Relaxed structures from a DFT study of a Si vacancy near the interface of SiO2 on Si0.75Ge0.25(110) strained to Si

They can include metastable forms and reference structures, such as a clean host or a free molecule. Learned potentials proposed many of the starting structures, and made any amorphous part.

A periodic cell (Ge24H6O73Si127, charge -4), relaxed in r2SCAN:
230
Lattice="10.8886 0 0 0 11.5491 0 -0.1192 0.8476 31.2664" pbc="T T T"
Si 1.493 4.105 0.547
Si 1.489 0.336 0.638
Si 7.935 2.168 0.644
Si 7.966 6.086 0.633
Si 2.855 6.044 0.69
Si 1.462 7.91 0.665
Si 2.724 9.893 0.727
Si 2.891 2.216 0.778
Si 6.685 4.143 0.845
Si 8.068 9.941 0.815
Si 6.63 0.227 0.853
Si 6.708 8.042 0.852
Si 0.011 0.317 2.512
Si 9.491 2.208 2.454
Si 0.02 4.124 2.45
Si 9.492 6.03 2.472
Ge 0.015 7.961 2.582
Si 9.537 9.94 2.624
Si 4.028 6.055 2.716
Si 3.993 9.919 2.709
Si 5.361 0.262 2.788
Si 4.045 2.189 2.784
Ge 5.411 4.129 2.822
Ge 5.398 8.003 2.807
Si 1.242 0.281 4.549
Si 8.182 2.199 4.476
Si 1.292 4.177 4.487
Si 8.212 6.054 4.517
Si 6.797 0.302 4.625
Si 2.677 6.056 4.614
Si 1.31 7.951 4.626
Ge 8.195 9.912 4.623
Ge 2.622 2.212 4.653
Si 6.877 4.136 4.67
Si 6.837 7.951 4.687
Ge 2.651 9.913 4.655
Si -0.012 0.255 6.531
Ge 9.49 2.189 6.504
Ge 0.013 4.171 6.515
Si 4.1 6.055 6.512
Si 9.511 6.102 6.493
Si 5.481 0.27 6.582
Ge 4.093 2.228 6.613
Si 5.499 4.159 6.574
Si -0.001 7.986 6.574
Si 5.457 7.985 6.59
Si 4.102 9.913 6.582
Si 9.532 9.901 6.599
Ge 1.369 0.284 8.499
Si 6.818 0.285 8.515
Si 8.157 2.207 8.499
Si 1.36 4.122 8.508
Si 6.802 4.12 8.514
Ge 2.745 6.066 8.491
Ge 8.161 6.077 8.473
Si 1.357 8.013 8.511
Si 6.78 8.024 8.544
Si 2.766 9.888 8.526
Si 8.174 9.915 8.524
Si 2.729 2.235 8.568
Si 9.525 2.21 10.421
Si 0.025 4.109 10.45
Si -0.002 0.289 10.473
Si 4.048 2.218 10.499
Ge 5.456 4.149 10.485
Si 4.105 6.105 10.453
Ge 9.578 6.091 10.462
Si 0.067 8.045 10.489
Si 5.468 8.005 10.503
Si 4.067 9.883 10.494
Si 9.546 9.915 10.452
Ge 5.45 11.829 10.481
Si 8.158 2.211 12.338
Si 2.709 2.207 12.429
Si 1.355 4.133 12.398
Si 6.834 4.132 12.44
Ge 2.718 6.099 12.381
Si 2.74 9.908 12.44
Si 1.375 11.819 12.4
Si 6.828 11.837 12.443
Ge 8.206 6.096 12.488
Si 1.323 8.041 12.497
Si 6.78 8.017 12.47
Ge 8.241 9.899 12.462
Si 4.094 2.187 14.342
Ge 9.543 2.248 14.268
Si 5.443 4.112 14.337
Si 0.026 4.189 14.344
Si 5.432 11.811 14.346
Ge 4.077 6.079 14.407
Si 9.694 6.21 14.384
Si 5.412 8.051 14.395
Si 9.63 9.779 14.441
Ge 0.019 11.798 14.387
Si 3.995 9.935 14.456
Si 0.349 8.023 14.669
Si 1.505 4.163 16.17
Ge 8.162 6.104 16.234
Ge 2.42 6.371 16.201
Si 2.748 2.185 16.268
Ge 8.194 2.208 16.278
Si 6.786 4.149 16.253
Si 2.434 9.707 16.27
Si 8.141 9.896 16.277
Si 6.782 11.805 16.272
Si 6.71 8.032 16.37
Si 1.39 11.821 16.353
Si 0.179 4.243 18.057
Si 3.933 6.031 18.093
Si 9.58 6.066 18.131
Si 4.127 2.205 18.174
Si 9.677 2.353 18.17
Si 5.413 4.172 18.17
Si -0.029 8.023 18.215
Si 3.849 9.928 18.237
Si 9.45 9.894 18.213
Si -0.064 11.808 18.243
Si 5.361 11.75 18.161
Si 5.24 7.953 18.296
H 3.233 2.212 19.378
O 8.608 2.776 19.382
O 8.629 5.538 19.415
O 1.03 4.354 19.507
O 6.285 11.652 19.549
O 6.363 4.173 19.55
O 3.123 5.986 19.552
O 8.487 10.138 19.565
O 3.039 10.221 19.692
O 0.804 11.631 19.66
O 6.062 7.701 19.758
Si 7.939 4.161 19.895
Si 1.893 5.396 20.397
Si 7.357 10.85 20.433
Si 0.193 7.952 20.504
Si 1.718 10.633 20.54
O 1.002 6.596 21.011
O 0.982 9.296 21.074
H 9.849 7.956 21.334
Si 6.1 8.182 21.277
O 6.648 9.701 21.348
O 8.164 4.109 21.493
O 7.993 11.915 21.492
O 2.486 4.575 21.678
O 1.993 11.454 21.932
O 4.628 8.194 21.99
O 6.977 7.203 22.272
O 3.071 2.142 22.591
O 4.939 4.006 22.595
Si 3.332 3.736 22.718
Si 8.693 4.577 22.912
Si 7.653 0.827 22.988
O 9.174 6.127 23.014
Si 2.084 0.981 23.117
O 6.552 1.998 23.052
O 9.949 3.692 23.403
Si 8.103 7.267 23.443
O 0.684 1.647 23.624
Si 6.065 3.423 23.612
Si 4.462 8.324 23.583
O 8.428 8.861 23.64
O 9.001 1.258 23.756
O 7.003 11.155 23.799
O 7.371 4.349 23.855
O 3.245 9.297 23.967
Si 10.187 2.274 24.14
H 0.448 9.607 24.066
O 4.116 6.861 24.216
O 2.916 4.086 24.265
O 5.83 8.896 24.253
Si 7.234 9.693 24.392
O 2.681 11.784 24.442
O 0.826 9.901 24.9
Si 2.405 10.266 24.948
O 7.809 6.857 25.017
O 5.321 3.293 25.061
Si 3.868 3.817 25.551
Si 3.586 6.705 25.739
O 10.1 2.539 25.753
O 1.985 6.958 25.821
O 7.604 9.902 25.958
O 10.259 7.157 26.118
O 9.045 4.887 26.317
O 3.976 5.245 26.322
Si 8.781 6.485 26.259
O 3.231 2.691 26.504
O 2.865 10.059 26.495
H 6.696 12.243 26.468
O 4.335 7.853 26.583
Si 9.452 3.447 26.93
Si 0.784 7.063 26.895
Si 6.783 10.874 26.975
O 5.314 10.27 27.164
Si 4.058 9.289 27.276
O 8.127 2.804 27.617
O 8.099 7.045 27.611
O 1.362 1.324 27.79
Si 2.638 2.296 27.941
O 0.866 5.785 27.865
O 1.014 8.322 27.869
O 10.479 3.604 28.176
O 7.485 10.868 28.43
O 9.863 12.032 28.549
O 2.169 3.655 28.691
O 9.691 9.432 28.708
O 3.737 1.504 28.829
Si 0.786 4.49 28.805
O 3.851 8.915 28.84
O 7.364 4.961 28.896
Si 7.448 3.362 28.986
Si 7.404 6.561 28.983
Si 0.537 12.135 28.968
O 5.924 2.845 29.056
O 5.895 7.156 29.063
Si 0.369 9.19 29.053
O 1.118 10.627 29.106
Si 8.934 10.812 29.097
Si 4.795 2.079 29.916
Si 4.752 8.006 29.851
O 8.305 2.928 30.297
O 8.297 6.996 30.272
O 0.664 1.339 30.39
O 0.549 4.887 30.35
O 0.499 8.521 30.51
O 3.761 6.999 30.638
O 8.852 10.906 30.695
O 5.513 0.918 30.775
H 3.539 10.76 30.843
O 3.984 3.071 30.895
O 5.516 9.009 30.854
H 5.597 5.042 30.987

A periodic cell (Ge24H6O73Si127, charge -4), relaxed in r2SCAN:
230
Lattice="10.8886 0 0 0 11.5491 0 -0.1192 0.8476 31.2664" pbc="T T T"
Si 1.505 4.126 0.562
Si 7.962 6.102 0.643
Si 1.49 0.352 0.656
Si 7.93 2.177 0.656
Si 2.855 6.065 0.704
Si 1.457 7.929 0.666
Si 2.722 9.909 0.739
Si 6.614 0.237 0.841
Si 2.896 2.23 0.783
Si 8.063 9.959 0.817
Si 6.683 4.156 0.852
Si 6.7 8.057 0.866
Si -0.009 0.321 2.518
Si 9.475 2.213 2.473
Si 0.008 4.133 2.452
Si 9.481 6.037 2.481
Ge -0.002 7.971 2.58
Si 9.522 9.949 2.625
Si 4.015 6.063 2.739
Si 3.979 9.928 2.726
Si 5.347 0.265 2.781
Si 4.04 2.196 2.793
Ge 5.4 4.142 2.827
Ge 5.386 8.014 2.823
Si 8.152 2.198 4.487
Si 1.262 4.173 4.498
Si 8.192 6.055 4.523
Si 1.21 0.284 4.565
Si 6.77 0.296 4.633
Si 2.653 6.051 4.636
Si 1.278 7.94 4.641
Ge 8.171 9.904 4.625
Ge 2.598 2.208 4.653
Si 6.847 4.138 4.689
Si 6.809 7.947 4.717
Ge 2.616 9.908 4.666
Si 10.829 0.233 6.548
Ge 9.443 2.166 6.52
Ge 10.855 4.148 6.518
Si 9.471 6.086 6.496
Si 5.435 0.239 6.582
Ge 4.054 2.203 6.618
Si 5.452 4.141 6.588
Si 4.05 6.036 6.552
Si 5.407 7.957 6.612
Si 10.846 7.97 6.58
Si 4.047 9.885 6.601
Si 9.484 9.876 6.616
Si 6.762 0.244 8.52
Ge 1.315 0.252 8.524
Si 8.092 2.171 8.513
Si 1.304 4.091 8.521
Si 6.741 4.087 8.541
Ge 8.103 6.039 8.466
Si 1.308 7.97 8.52
Si 2.71 9.85 8.545
Si 8.115 9.872 8.533
Si 2.676 2.204 8.566
Ge 2.7 6.025 8.552
Si 6.713 7.977 8.582
Si 9.44 2.171 10.444
Si 3.994 2.179 10.499
Si -0.035 4.053 10.455
Ge 5.377 4.121 10.509
Ge 9.511 6.032 10.458
Si 5.388 7.922 10.544
Si 0.001 7.986 10.49
Si 4.017 9.82 10.515
Si 9.474 9.857 10.458
Ge 5.38 11.784 10.481
Si 10.81 11.792 10.486
Si 3.986 6.05 10.565
Si 2.664 2.17 12.431
Si 8.067 2.198 12.376
Si 1.336 4.118 12.361
Ge 8.09 6.027 12.447
Si 1.318 7.93 12.448
Ge 8.094 9.815 12.432
Si 1.352 11.768 12.375
Si 6.768 11.793 12.433
Si 6.681 4.103 12.516
Si 2.686 9.838 12.463
Ge 2.771 6.018 12.642
Si 6.622 7.912 12.563
Si 4.086 2.122 14.328
Ge 9.543 2.204 14.254
Si 0.046 4.134 14.318
Si 9.56 6.052 14.324
Si 5.401 11.749 14.341
Si 0.023 7.961 14.423
Si 4.036 9.833 14.434
Si 9.5 9.818 14.377
Ge 0.012 11.749 14.352
Si 5.301 4.121 14.451
Si 5.237 7.816 14.525
Ge 3.65 5.855 15.325
Si 1.702 4.259 16.004
Si 2.759 2.176 16.245
Si 6.8 4.033 16.24
Ge 8.088 6.039 16.203
Ge 8.239 2.146 16.27
Ge 1.507 7.739 16.349
Si 8.106 9.883 16.265
Si 1.391 11.825 16.322
Si 6.772 11.793 16.262
Si 6.707 8.015 16.367
Si 2.66 9.857 16.377
Si 0.317 4.267 17.889
Si 4.173 5.946 17.884
Si 9.591 5.978 18.011
Si 9.803 2.352 18.077
Si 4.149 2.198 18.172
Si 5.557 4.092 18.208
Si 10.75 8.014 18.158
Si 9.456 9.971 18.155
Si 0.016 11.813 18.224
Si 5.441 11.779 18.201
Si 5.327 7.916 18.314
Si 4.002 9.938 18.345
O 3.056 5.904 19.137
H 3.261 2.201 19.381
O 8.861 2.785 19.38
O 1.014 4.313 19.428
O 8.741 5.512 19.375
O 6.528 4.035 19.574
O 8.559 10.122 19.56
O 0.897 11.6 19.625
O 6.417 11.727 19.557
O 6.127 7.67 19.787
O 3.155 10.227 19.78
Si 8.105 4.119 19.891
Si 1.998 5.342 20.195
Si 0.349 7.911 20.422
Si 7.447 10.867 20.435
Si 1.791 10.635 20.555
O 1.209 6.586 20.874
O 1.052 9.271 21.025
H 9.954 7.83 21.158
Si 6.156 8.199 21.287
O 6.707 9.72 21.327
O 8.335 4.108 21.486
O 2.685 4.561 21.456
O 8.113 11.902 21.504
O 4.679 8.236 21.985
O 1.972 11.448 21.962
O 7.018 7.22 22.291
O 3.107 2.145 22.504
O 5.032 3.981 22.514
Si 3.422 3.735 22.594
Si 8.777 4.599 22.925
Si 7.747 0.836 22.988
O 6.638 1.999 23.031
O 9.227 6.16 23.027
Si 2.132 1.011 23.112
O 10.028 3.74 23.464
Si 8.136 7.276 23.468
Si 6.127 3.422 23.573
Si 4.504 8.365 23.579
O 0.76 1.697 23.658
O 8.478 8.866 23.655
O 9.085 1.288 23.758
O 7.424 4.362 23.819
O 7.087 11.169 23.797
O 3.292 9.344 23.955
O 2.972 4.117 24.129
H 0.504 9.685 24.054
Si 10.256 2.308 24.176
O 4.133 6.903 24.192
O 5.875 8.928 24.253
Si 7.288 9.709 24.403
O 2.767 11.831 24.428
O 0.881 9.976 24.889
Si 2.465 10.319 24.944
O 5.339 3.306 25
O 7.819 6.859 25.029
Si 3.873 3.833 25.457
Si 3.586 6.727 25.708
O 10.139 2.555 25.786
O 1.985 6.98 25.794
O 7.65 9.919 25.967
O 10.264 7.183 26.116
O 3.968 5.25 26.246
O 9.063 4.904 26.328
Si 8.794 6.501 26.276
O 3.2 2.723 26.41
O 2.917 10.098 26.488
H 6.688 12.242 26.451
O 4.335 7.857 26.575
Si 0.796 7.098 26.885
Si 9.476 3.468 26.953
Si 6.811 10.884 26.98
O 5.362 10.241 27.178
Si 4.083 9.292 27.28
O 8.15 2.823 27.632
O 8.107 7.072 27.619
O 1.378 1.363 27.778
O 1.035 8.371 27.838
Si 2.657 2.341 27.88
O 0.876 5.831 27.866
O 10.502 3.64 28.193
O 7.516 10.913 28.429
O 2.206 3.706 28.629
O 9.889 12.071 28.565
O 9.719 9.472 28.699
O 3.777 1.56 28.752
Si 0.82 4.527 28.799
O 3.856 8.919 28.838
O 7.403 4.987 28.904
Si 7.469 3.389 29.001
Si 7.412 6.586 28.994
Si 0.399 9.228 29.039
Si 0.568 12.174 28.968
O 5.939 2.895 29.062
O 5.895 7.162 29.065
O 1.149 10.664 29.094
Si 8.961 10.847 29.105
Si 4.797 2.112 29.89
Si 4.756 8.015 29.859
O 8.316 2.944 30.312
O 0.594 4.906 30.346
O 8.295 7.036 30.282
O 0.702 1.374 30.39
O 0.533 8.544 30.487
O 3.761 7.015 30.649
O 5.507 0.946 30.749
O 8.857 10.919 30.701
O 3.959 3.081 30.868
O 5.521 9.023 30.854
H 3.539 10.776 30.856
H 5.597 5.043 30.99

A periodic cell (Ge24H6O73Si127, charge -3, net moment 1 μB), relaxed in r2SCAN:
230
Lattice="10.8886 0 0 0 11.5491 0 -0.1192 0.8476 31.2664" pbc="T T T"
Si 1.485 0.342 0.647
Si 1.501 4.114 0.556
Si 7.952 6.095 0.643
Si 7.92 2.169 0.653
Si 2.852 6.054 0.697
Si 1.452 7.917 0.66
Si 2.715 9.898 0.734
Si 6.605 0.227 0.839
Si 2.892 2.219 0.784
Si 6.671 4.147 0.85
Si 8.058 9.952 0.811
Si 6.694 8.05 0.859
Si 10.873 0.31 2.519
Si 9.47 2.206 2.476
Si 0.002 4.125 2.455
Si 9.474 6.029 2.479
Ge -0.007 7.96 2.576
Si 9.512 9.937 2.631
Si 4.011 6.055 2.732
Si 3.971 9.915 2.723
Si 5.338 0.253 2.783
Si 4.035 2.188 2.797
Ge 5.394 4.132 2.829
Ge 5.381 8.004 2.816
Si 8.141 2.191 4.49
Si 1.261 4.16 4.499
Si 8.182 6.045 4.519
Si 1.21 0.272 4.565
Si 6.761 0.288 4.634
Si 2.649 6.044 4.627
Si 1.273 7.937 4.631
Ge 8.164 9.9 4.626
Ge 2.595 2.198 4.658
Si 6.836 4.13 4.69
Si 6.8 7.942 4.709
Ge 2.617 9.899 4.665
Si 10.825 0.232 6.542
Ge 9.438 2.161 6.515
Ge 10.849 4.141 6.514
Si 4.043 6.033 6.547
Si 9.469 6.079 6.493
Si 5.429 0.239 6.582
Ge 4.046 2.197 6.622
Si 5.442 4.137 6.589
Si 5.404 7.954 6.611
Si 10.842 7.967 6.577
Si 4.045 9.883 6.602
Si 9.482 9.873 6.614
Ge 1.304 0.246 8.522
Si 6.761 0.243 8.516
Si 8.088 2.172 8.506
Si 1.301 4.093 8.513
Si 6.738 4.088 8.538
Ge 2.697 6.027 8.544
Ge 8.1 6.04 8.461
Si 1.304 7.968 8.518
Si 2.705 9.849 8.546
Si 8.113 9.87 8.533
Si 2.667 2.201 8.568
Si 6.711 7.976 8.578
Si 9.438 2.174 10.441
Si -0.04 4.058 10.446
Si 3.994 2.182 10.496
Ge 5.376 4.125 10.507
Ge 9.507 6.036 10.452
Si 5.384 7.925 10.538
Si -0.001 7.987 10.49
Si 4.016 9.823 10.513
Si 9.462 9.848 10.466
Ge 5.379 11.786 10.477
Si 10.798 11.787 10.491
Si 3.985 6.054 10.556
Si 1.341 4.124 12.346
Si 2.664 2.173 12.427
Si 8.07 2.2 12.376
Ge 8.09 6.029 12.444
Si 1.322 7.93 12.445
Ge 8.08 9.812 12.442
Si 1.353 11.77 12.372
Si 6.766 11.797 12.428
Si 6.683 4.106 12.512
Si 2.686 9.84 12.459
Ge 2.779 6.019 12.637
Si 6.603 7.9 12.566
Ge 9.552 2.207 14.247
Si 4.087 2.116 14.323
Si 0.049 4.144 14.3
Si 9.564 6.061 14.319
Si 5.407 11.749 14.338
Ge 0.016 11.752 14.347
Si 0.029 7.968 14.42
Si 4.025 9.841 14.437
Si 9.503 9.821 14.377
Si 5.317 4.104 14.459
Si 5.22 7.821 14.555
Ge 3.695 5.831 15.353
Si 1.713 4.271 15.983
Si 2.77 2.186 16.242
Si 6.82 4.029 16.244
Ge 8.097 6.042 16.199
Ge 8.253 2.143 16.265
Si 8.111 9.888 16.263
Si 1.389 11.843 16.32
Si 6.777 11.797 16.257
Ge 1.507 7.76 16.351
Si 6.715 8.016 16.381
Si 2.658 9.877 16.382
Si 0.331 4.286 17.88
Si 4.205 5.95 17.888
Si 9.6 5.993 18.008
Si 9.82 2.363 18.068
Si 4.157 2.203 18.172
Si 5.577 4.086 18.213
Si 10.757 8.027 18.156
Si 9.46 9.982 18.157
Si 0.021 11.823 18.228
Si 5.451 11.785 18.2
Si 5.334 7.931 18.326
Si 4.005 9.951 18.349
O 3.058 5.889 19.101
H 3.263 2.21 19.374
O 8.881 2.809 19.364
O 1.02 4.317 19.419
O 8.748 5.531 19.367
O 6.43 11.735 19.549
O 6.544 4.043 19.575
O 8.563 10.124 19.558
O 0.907 11.608 19.621
O 6.124 7.673 19.795
O 3.163 10.241 19.781
Si 8.123 4.135 19.893
Si 2.012 5.341 20.185
Si 0.364 7.915 20.42
Si 7.454 10.872 20.437
Si 1.798 10.645 20.558
O 1.235 6.594 20.856
O 1.062 9.277 21.017
H 9.97 7.822 21.152
Si 6.155 8.207 21.298
O 6.709 9.727 21.323
O 2.702 4.561 21.44
O 8.36 4.119 21.483
O 8.12 11.906 21.502
O 4.677 8.248 21.99
O 1.975 11.454 21.964
O 7.018 7.228 22.297
O 3.112 2.147 22.5
O 5.038 3.984 22.509
Si 3.429 3.736 22.589
Si 8.785 4.608 22.929
Si 7.753 0.84 22.989
O 6.645 2.005 23.025
O 9.229 6.171 23.032
Si 2.137 1.017 23.115
O 10.034 3.749 23.473
Si 8.134 7.281 23.477
Si 6.132 3.426 23.57
Si 4.5 8.374 23.585
O 0.765 1.706 23.657
O 8.475 8.871 23.667
O 9.091 1.293 23.755
O 7.427 4.369 23.812
O 7.091 11.176 23.797
O 3.282 9.347 23.962
O 2.977 4.121 24.122
H 0.482 9.706 24.08
Si 10.26 2.312 24.178
O 4.133 6.909 24.193
O 5.87 8.939 24.259
Si 7.285 9.718 24.411
O 2.768 11.835 24.431
O 0.874 9.99 24.909
O 5.342 3.307 24.996
O 7.815 6.859 25.035
Si 2.46 10.325 24.951
Si 3.875 3.835 25.452
Si 3.586 6.728 25.708
O 10.14 2.552 25.789
O 1.984 6.979 25.797
O 7.644 9.93 25.976
O 10.263 7.179 26.119
O 3.97 5.25 26.245
O 9.058 4.9 26.332
Si 8.794 6.497 26.278
O 3.201 2.727 26.409
O 2.916 10.103 26.495
H 6.672 12.248 26.466
O 4.333 7.858 26.578
Si 0.795 7.095 26.885
Si 9.474 3.464 26.952
Si 6.803 10.889 26.992
O 5.359 10.237 27.201
Si 4.078 9.291 27.284
O 8.149 2.817 27.636
O 8.111 7.066 27.626
O 1.38 1.359 27.777
O 1.031 8.368 27.84
Si 2.657 2.34 27.875
O 0.876 5.83 27.873
O 10.498 3.635 28.196
O 7.51 10.92 28.442
O 2.203 3.699 28.636
O 9.888 12.07 28.567
O 9.713 9.47 28.705
O 3.774 1.557 28.751
Si 0.817 4.523 28.797
O 3.846 8.908 28.842
O 7.403 4.98 28.919
Si 7.471 3.381 29.003
Si 7.414 6.579 28.997
Si 0.392 9.224 29.037
Si 0.567 12.169 28.963
O 5.942 2.886 29.076
O 5.898 7.157 29.074
O 1.145 10.66 29.102
Si 8.959 10.848 29.107
Si 4.793 2.103 29.89
Si 4.75 8.007 29.856
O 8.318 2.935 30.319
O 0.587 4.896 30.349
O 8.297 7.023 30.29
O 0.698 1.369 30.39
O 0.522 8.539 30.489
O 3.761 7.002 30.65
O 8.865 10.921 30.708
O 5.498 0.934 30.753
O 3.956 3.067 30.878
O 5.508 9.016 30.858
H 3.536 10.767 30.855
H 5.581 5.034 30.993

A periodic cell (Ge24H6O73Si127, charge -2), relaxed in r2SCAN:
230
Lattice="10.8886 0 0 0 11.5491 0 -0.1192 0.8476 31.2664" pbc="T T T"
Si 1.495 4.101 0.55
Si 1.477 0.33 0.64
Si 7.912 2.159 0.647
Si 7.943 6.085 0.641
Si 2.845 6.042 0.695
Si 1.445 7.904 0.653
Si 2.706 9.886 0.729
Si 6.595 0.216 0.834
Si 2.884 2.206 0.784
Si 6.662 4.136 0.847
Si 8.052 9.943 0.805
Si 6.687 8.041 0.852
Si 10.863 0.296 2.519
Si 9.463 2.195 2.476
Si -0.008 4.114 2.457
Si 9.464 6.019 2.478
Ge 10.875 7.947 2.571
Si 9.502 9.92 2.635
Si 4.005 6.045 2.729
Si 3.962 9.902 2.72
Si 5.329 0.241 2.781
Si 4.028 2.178 2.797
Ge 5.386 4.122 2.827
Ge 5.374 7.993 2.81
Si 8.131 2.181 4.493
Si 1.255 4.146 4.499
Si 8.172 6.032 4.518
Si 1.206 0.258 4.564
Si 6.752 0.276 4.632
Si 2.642 6.034 4.623
Si 1.266 7.93 4.623
Ge 8.155 9.89 4.628
Ge 2.589 2.186 4.658
Si 6.824 4.117 4.69
Si 6.789 7.933 4.702
Ge 2.615 9.888 4.662
Si 10.82 0.225 6.539
Ge 9.433 2.151 6.512
Ge 10.842 4.131 6.51
Si 4.035 6.023 6.545
Si 9.466 6.068 6.492
Si 5.422 0.235 6.582
Ge 4.035 2.185 6.623
Si 5.431 4.127 6.591
Si 5.397 7.947 6.609
Si 10.836 7.959 6.574
Si 4.041 9.877 6.6
Si 9.479 9.866 6.612
Ge 1.289 0.234 8.522
Si 6.758 0.236 8.514
Si 8.085 2.166 8.502
Si 1.295 4.087 8.505
Si 6.734 4.082 8.535
Ge 2.69 6.022 8.538
Ge 8.096 6.035 8.457
Si 1.298 7.962 8.516
Si 2.7 9.844 8.547
Si 8.11 9.863 8.534
Si 2.656 2.191 8.571
Si 6.708 7.97 8.573
Si 9.437 2.171 10.44
Si 10.843 4.057 10.438
Ge 9.503 6.035 10.446
Si 3.992 2.177 10.494
Ge 5.373 4.121 10.504
Si 3.986 6.053 10.55
Si 5.38 7.923 10.532
Si -0.004 7.982 10.491
Si 4.014 9.821 10.511
Si 9.446 9.831 10.478
Ge 5.377 11.783 10.474
Si 10.784 11.776 10.5
Si 1.342 4.122 12.333
Si 2.664 2.17 12.423
Si 8.074 2.196 12.376
Ge 8.092 6.026 12.443
Si 1.324 7.927 12.445
Si 1.353 11.766 12.371
Si 6.763 11.796 12.426
Si 6.689 4.103 12.502
Si 2.687 9.837 12.456
Ge 8.064 9.803 12.459
Ge 2.781 6.014 12.633
Si 6.582 7.878 12.567
Ge 9.562 2.208 14.242
Si 4.086 2.105 14.32
Si 0.051 4.154 14.283
Si 9.567 6.071 14.316
Si 5.412 11.744 14.338
Ge 0.022 11.754 14.345
Si 0.036 7.974 14.422
Si 4.011 9.847 14.443
Si 9.507 9.822 14.38
Si 5.345 4.073 14.464
Si 5.202 7.824 14.595
Ge 3.767 5.795 15.359
Si 1.73 4.296 15.954
Si 2.784 2.204 16.244
Ge 8.107 6.047 16.198
Ge 8.272 2.139 16.262
Si 6.846 4.026 16.25
Si 8.118 9.895 16.265
Si 6.783 11.803 16.256
Si 1.387 11.868 16.321
Ge 1.507 7.785 16.36
Si 6.726 8.02 16.402
Si 2.655 9.901 16.391
Si 0.348 4.317 17.867
Si 4.242 5.96 17.884
Si 9.611 6.016 18.006
Si 9.841 2.382 18.058
Si 4.167 2.212 18.179
Si 5.601 4.085 18.215
Si 10.766 8.048 18.159
Si 9.466 9.998 18.162
Si 0.028 11.839 18.234
Si 5.461 11.794 18.203
Si 5.341 7.952 18.34
Si 4.007 9.968 18.356
O 3.063 5.87 19.054
O 8.908 2.844 19.347
H 3.272 2.223 19.379
O 1.026 4.33 19.405
O 8.759 5.557 19.363
O 6.445 11.747 19.544
O 6.565 4.058 19.573
O 8.567 10.13 19.558
O 0.918 11.62 19.618
O 6.119 7.68 19.805
O 3.171 10.258 19.785
Si 8.144 4.159 19.895
Si 2.034 5.344 20.169
Si 0.384 7.922 20.421
Si 7.46 10.881 20.442
Si 1.805 10.66 20.566
O 1.277 6.61 20.834
O 1.068 9.29 21.013
H 9.992 7.808 21.151
Si 6.153 8.218 21.31
O 6.708 9.737 21.319
O 2.725 4.562 21.417
O 8.384 4.137 21.48
O 8.129 11.914 21.502
O 4.674 8.264 21.994
O 1.978 11.467 21.968
O 7.016 7.239 22.303
O 3.12 2.154 22.495
O 5.048 3.991 22.501
Si 3.44 3.742 22.582
Si 8.794 4.621 22.935
Si 7.761 0.849 22.991
O 6.654 2.014 23.018
O 9.23 6.186 23.038
Si 2.144 1.029 23.121
O 10.042 3.763 23.48
Si 8.131 7.29 23.487
Si 6.138 3.433 23.567
Si 4.493 8.386 23.591
O 9.101 1.304 23.75
O 0.775 1.721 23.659
O 8.469 8.88 23.679
O 7.432 4.376 23.807
O 7.098 11.187 23.8
O 3.27 9.352 23.966
O 2.982 4.13 24.111
H 0.469 9.72 24.102
Si 10.268 2.323 24.179
O 4.132 6.918 24.192
O 5.863 8.957 24.262
Si 7.281 9.73 24.42
O 2.773 11.843 24.435
O 0.87 10.008 24.925
O 5.343 3.312 24.989
O 7.808 6.862 25.042
Si 2.457 10.335 24.959
Si 3.876 3.841 25.445
Si 3.584 6.731 25.706
O 10.143 2.554 25.791
O 1.982 6.979 25.796
O 7.633 9.942 25.987
O 10.259 7.175 26.12
O 3.97 5.253 26.241
O 9.049 4.898 26.335
Si 8.789 6.495 26.281
O 3.199 2.733 26.402
O 2.917 10.11 26.502
H 6.646 12.252 26.482
O 4.329 7.86 26.579
Si 0.793 7.093 26.883
Si 9.471 3.463 26.952
Si 6.79 10.894 27.007
O 5.355 10.23 27.233
Si 4.071 9.289 27.291
O 8.147 2.812 27.638
O 8.109 7.062 27.632
O 1.38 1.356 27.773
O 1.026 8.367 27.838
Si 2.656 2.341 27.866
O 0.875 5.831 27.875
O 10.493 3.634 28.199
O 7.506 10.931 28.455
O 2.2 3.694 28.638
O 9.887 12.071 28.568
O 3.772 1.556 28.745
O 9.706 9.47 28.708
Si 0.815 4.52 28.792
O 3.83 8.892 28.847
O 7.404 4.973 28.932
Si 7.471 3.374 29.003
Si 7.412 6.572 28.999
Si 0.387 9.222 29.033
Si 0.567 12.167 28.957
O 5.942 2.882 29.088
O 5.895 7.147 29.082
O 1.141 10.656 29.107
Si 8.957 10.85 29.109
Si 4.788 2.095 29.886
Si 4.742 7.995 29.854
O 8.317 2.924 30.322
O 0.581 4.889 30.349
O 8.295 7.015 30.296
O 0.697 1.366 30.387
O 0.514 8.532 30.487
O 3.758 6.987 30.655
O 8.871 10.921 30.715
O 5.488 0.923 30.754
O 3.949 3.051 30.883
O 5.494 9.007 30.861
H 3.532 10.758 30.855
H 5.568 5.023 30.995
